First-principles data

When V_O+2H near the interface of a-SiO2 on a-InGaZnO4 (model 2) (depth in a-InGaZnO4 = 0.5 Å, relative to interface 2) is calculated with HISS (remark: one site in one model; the glass itself may hold the carrier; the passivant doesn't stay bonded at the defect; a nearby site is lower; a lower state of another sort isn't counted; includes a wider rearrangement of the stack; an unsure charge correction; the same calculation in HSE06 missed its lab check), the thermodynamic transition level ε(+4/+2) relative to the valence band maximum of amorphous InGaZnO4 is 3.04 eV.
We ran r2SCAN on V_O near the a-Al2O3/a-InGaZnO4 interface (z = 3.2 Å into a-Al2O3 (z = 0 at interface 1), bonding neighbors: 4 Al) (remark: one site in one model; one charge is only metastable; the defect moves or rebonds away from this site; a lower structure may be missing; the same calculation in HSE06 missed its lab check) and found that its thermodynamic transition level ε(+2/0) relative to the valence band maximum of amorphous InGaZnO4 is 2.88 eV.
When an O vacancy near the interface of amorphous HfO2 on amorphous InGaZnO4 (5.2 Å into the amorphous InGaZnO4 from interface 2, at a site bonded to 1 Ga + 2 In) is calculated with HISS (remark: one site in one model; a metastable level in HSE06; includes a wider rearrangement of the stack; not converged with the cell's size; the same calculation in HSE06 missed its lab check), the thermodynamic transition level ε(+1/0) relative to the valence band maximum of amorphous InGaZnO4 is 2.37 eV.